Calculations on MoPt3Al2 (P4/mmm) with AM05 (remark: without LO-TO splitting) yield a highest zone-center phonon of 362 cm⁻¹.